First-principles data

formula  method  remark  log10 of the forward rate constant in s⁻¹ (200 °C)  log10 of the forward rate constant in s⁻¹ (300 °C)  log10 of the forward rate constant in s⁻¹ (400 °C)  log10 of the backward rate constant in s⁻¹ (300 °C, per site at unit coverages)  log10 of the reaction probability per collision from the gas (300 °C)
reaction Zn(N(CH3)2)(C2H5)* → Zn(C2H5)* + N(CH3)2* on W(110)  harmonic transition-state theory on r2SCAN+rVV10//rev-vdW-DF2  the same calculation in rev-vdW-DF2 missed its lab check on barriers; no saddle, as the path falls straight to the products  12.6  12.6  12.6  7.8  0.0